Simulation summary

LAK + defect scattering theory run on TiSi2 [Cmcm], titanium vacancy (remark: not checked against measurements) finished: Tr(Δρ0)/(3c) (c → 0) = 86.3 μΩ cm per at.%